Calculated properties

| crystal | symmetry | case | method | remark | result |
|---|---|---|---|---|---|
| suspended 8-cation-layer-thick membrane cut parallel to the (010) plane of polar orthorhombic HfO₂ (Pmn2_1) | - | pristine surface, indexed using lattice parameters 3.4, 5.1 and 3.8 Å | one-shot HSE06 on r²SCAN+rVV10 orbitals and geometries | this method missed its lab check; it may have no barrier to the lower form; only metastable; the k-mesh can miss a band edge | IP (bulk VBM, average of both sides) 9.15 eV |
| one extra H2O molecule (intact or dissociated into two OH groups) in amorphous In-Ga-Zn-O (In:Ga:Zn = 2:1:2) | - | at a site beside a void where it rests at charge 0 as a whole molecule, with O bonded to Zn at 2.07 Å | DD-PBE0 | a learned potential made the glass; not checked against measurements, and a related check on crystals missed; one site in one model | ΔE(molecule → 2 OH) -0.02 eV |
| molecule of O₂ occupying an interstice of an amorphous InGaZnO₄ network quenched at 270 kelvin per picosecond | - | adjacent to a void, where the charge 0 state is a triplet O₂ molecule with no metal bound to either O, Fermi energy at the conduction band edge, relative to gaseous O₂ | DD-PBE0 | a learned potential made the glass; not checked against measurements, and a related check on crystals missed; without dispersion; one site in one model | E^f (q = 0) 0.94 eV; E^f (q = -1) -0.48 eV; E^f (q = -2) -1.16 eV |
| amorphous mixed oxide of indium, gallium and zinc in the atomic proportions 3:1:1 | - | In atom (bonded to 5 O; 2.95 Å from the defect) at interstitial H (charge -1; as a hydroxyl; nearest metals In at 2.4 Å, In at 2.5 Å, In at 2.9 Å, Ga at 2.9 Å and Ga at 3.3 Å) | r²SCAN | not checked against measurements; a learned potential made the glass; metals trap two of the electrons, and in HSE06 such forms are almost never as stable as charge +1; without the cell's charged background, about 0.2 eV higher per unit of positive charge; with the core hole its sign may differ | initial-state In 1s core-level shift (CLS) from the mean In binding energy in the defect-free film -0.13 eV; change in the atom's initial-state In 1s binding energy on introducing the defect 0.05 eV |
| clean NiAl(110) slab | - | surface Al atom (bonded to 6 Ni and 2 Al, and to N of the adsorbate; 0.2 Å above the adsorbate-free surface's top heavy atom) beside intact adsorbed HNMe2, 1.08 nm⁻² coverage | r²SCAN ΔSCF on r²SCAN+rVV10 geometries | its lab check passed, but had no case like this; its calibration, in a metal, may not carry over | binding energy Eb of the aluminum 2p3/2 level with respect to the Fermi energy after calibration to one experimental line 72.72 eV |
| rutile tin dioxide | P4₂/mnm | K_{Sn}, at the chemical-potential limit giving the lowest formation energy, Δμ(K) = -2.36 eV, Δμ(Sn) = -3.41 eV (elemental references) | r²SCAN with HSE06 band edges + a polaron self-interaction correction | not checked against measurements | energy of formation for net charge -2 with the electron chemical potential at the VBM 11.30 eV; energy of defect formation with the Fermi level at the gap centre 8.45 eV |
| gas-phase abstraction Ru(cymene)(tmm) + OH → Ru(cyclo[C(C(CH3)2)CHCHC(CH3)CHCH])(tmm) + H2O | - | cymene: p-cymene, tmm: trimethylenemethane | ωB97X-D3(BJ) | - | first reactant's reacting C–H bond length 1.10 Å; first-reactant Mayer bond order for the C–H bond that undergoes reaction 0.92; q(Ru) (Hirshfeld, reactant 1) 0.34 e; partial charge on the reacting carbon atom of the first reactant (Hirshfeld) -0.03 e |
| wz-AlN with a cation-site Er concentration of 33.3% | - | cell and ions relaxed to zero stress, single Al₃₂Er₁₆N₄₈ SQS cell | DFT-LDA | the same calculation in HSE06 missed its lab check; 4f levels left out | theoretical band gap (counting any defect levels) 2.85 eV |
| polar orthorhombic (Pca21) Hf₀.₅Zr₀.₅O₂ with Ba on 3.12% of the cation sites and compensating vacancies on 1.56% of the O sites | - | single-domain (111) epitaxial film at +3% in-plane biaxial strain, single Zr₁₆Hf₁₅BaO₆₃ SQS, 1 ∥ long axis, 3 ∥ polarization defined relative to the fluorite phase | r²SCAN+rVV10 | not checked against measurements | piezoelectric stress constant e31 -3.55 C/m2; piezoelectric stress constant e32 -2.40 C/m2; piezoelectric stress constant e15 -0.62 C/m2; piezoelectric stress constant e24 0.53 C/m2 |
| reaction 2 NH* → NH2* + N* on N-terminated ε-TaN(10-11) | - | - | rev-vdW-DF2 | not checked against measurements | reaction energy with each species adsorbed separately 0.60 eV |
| gas-phase dissociative electron attachment e⁻ + Si(NMe2)(OMe)2 → Si(NMe2)(OMe) + OCH3⁻ | - | - | ωB97M-V//ωB97X-D3(BJ) | not checked against measurements | thermochemical onset at 0 K 1.11 eV |
| O⁺ fragment ion production via e⁻ + W(O)H₂ → WH₂ + O⁺ + 2e⁻ in the gas phase | - | - | CCSD(T)//ωB97X-D3(BJ) | not checked against measurements; some of this molecule's thresholds have a large triples correction | thermochemical onset at 0 K 21.17 eV |
| the first transition state in the aqueous cleavage of the Si-C bond of Si(OH)F2-CH3 (a cluster model of a low-k organosilicate) by HF | - | 3 further explicit waters, etchant at 1 mol/L, associative path; at this point: Si-F forms and 2 H transfers | B3LYP-D4/C-PCM | - | Si–C(leaving group) distance 1.849 Å; imag. freq. (abs. value) 232 cm-1; d(Si–F) of the forming bond 2.165 Å; angle between the forming bond and the leaving-group bond 83 ° |
| gas-phase reaction SeH(hmds) → SeH + hmds | - | hmds: bis(trimethylsilyl)amido | PBE0-D3(BJ) | - | interatomic distance from selenium to the nitrogen atom of the leaving ligand in the reactant 1.861 Å; total bond order to the leaving ligand (Wiberg-Mayer analysis) 0.95; relaxed bond force constant k_relaxed for the bond that dissociates 301 N/m; net charge on the dissociating ligand in the undissociated reactant from Bader analysis -0.32 e; vertical electronic dissociation energy (unrelaxed fragments) 280 kJ mol⁻¹ |
| layered hexagonal (held flat) AlN with B on 16.7% of the cation sites, with the dopants filling whole columns along c | - | stress-free, Al40B8N48 cell | r²SCAN+rVV10 | - | effective coordination number of aluminum 4.1; average bond distance of Al to its bonded neighbors 1.909 Å; effective coordination number of boron 2.9; average bond distance of B to its bonded neighbors 1.580 Å; effective coordination number of nitrogen 3.4; average bond distance of N to its bonded neighbors 1.811 Å |
| an extra Rh atom in amorphous HfO2 | - | charge 0, mean over cells' lowest sites | PBEsol on r²SCAN geometries | not checked against measurements; a learned potential made the glass; the glass settled further in some cells; this method may prefer other sites | solution energy relative to bulk Rh 2.46 eV; solution energy relative to a free Rh atom -4.22 eV |
| Bi adatom on free-standing 1L 1H-MoTe₂ with one V_Mo point defect | - | - | RPBE on r²SCAN+rVV10 geometries | not checked against measurements; a trap on the path costs more to leave; leaving the opening costs more | penetration barrier through the sheet from the landing site 1.37 eV |
| trigonal tantalum hemicarbide | P-3m1 | Cuᵢ | optB86b-vdW on r²SCAN geometries | not checked against measurements | solution energy of Cu relative to bulk Cu 4.10 eV |
| the gas-phase ligand exchange HfF4 + AlH(CH3)2 → HfHF3 + Al(CH3)2F | - | - | PW6B95-D3(BJ)//ωB97X-D3(BJ) | not checked against measurements | reaction enthalpy ΔHr (298 K) 17.9 kJ mol⁻¹ |
| aqueous complexation reaction [Fe(H₂O)₆]³⁺ + C₄H₄NO₂⁻ = [Fe(C₄H₅NO₂)(OH)(H₂O)₄]²⁺ + H₂O | - | ligand, in any protonation state: succinimidate | r²SCAN-D4/SMD//B3LYP-D4 with 12 explicit outer waters | the same calculation in ωB97M-V/SMD missed its lab check; the method's mean absolute error on like measurements is 1.9 log units; a structure keeps a stray imaginary mode | log₁₀ K_bind (25 °C) 7.0 |
| Ti-doped polar orthorhombic ZrO₂ (Pca2₁) with Ti on 6.25% of cation sites | - | single-domain (111) epitaxial film at -1% in-plane biaxial strain, single Zr₃₀Ti₂O₆₄ SQS, 1 ∥ long axis, 3 ∥ polarization defined relative to the fluorite phase | r²SCAN | not checked against measurements | elastic stiffness constant C44 84 GPa; elastic stiffness constant C55 81 GPa; elastic stiffness constant C66 122 GPa |
| free pair of neutral aluminum and krypton atoms | - | lowest electronic state found, relative to the separated-atom limit | scalar-relativistic ωB97M-V | not checked against measurements | E_int at R = 1.1 Å 69.26 eV; E_int at R = 1.2 Å 48.67 eV; E_int at R = 1.3 Å 33.98 eV; E_int at R = 1.4 Å 23.63 eV; E_int at R = 1.5 Å 16.45 eV; E_int at R = 1.6 Å 11.50 eV |
| COOH* → CO* + OH* on Al/Sc-terminated Al₃Sc(111) | - | - | harmonic transition-state theory on RPBE//rev-vdW-DF2 | - | log10 k_fwd (s⁻¹) at 200 °C 10.9; log10 k_fwd (s⁻¹) at 300 °C 11.6; log10 k_fwd (s⁻¹) at 400 °C 12.0; log10 of the site-normalized backward rate constant in s⁻¹ at unit coverages, 300 °C -0.4 |
| amorphous Al₂O₃ with 7.2 OH per 100 Å² of surface | - | reaction [C2H5O]* + MoO2Cl2 → Cl* + [C2H5O]MoO2Cl at a full inhibitor layer of ethanol (bound by EtOH + OH* → C2H5O* + H2O; 5.4 per nm²), supercell area 1.11 nm², p_gas = 10 Pa | transition-state theory on rev-vdW-DF2//r²SCAN+rVV10 | not checked against measurements; an unconfirmed saddle; one patch of a glass that a learned potential made; the slab has a lower form; with estimated vibrations | activation energy of the reaction from the adsorbed state, from the local Arrhenius slope at 400 °C 0.28 eV; log k (base 10, k in s⁻¹) for the surface reaction from the adsorbed state at 400 °C 11.1; decadic logarithm of the reverse reaction rate constant, k in s⁻¹, at 400 °C 11.0; log10 of the reaction probability per impingement at T = 400 °C -2.3 |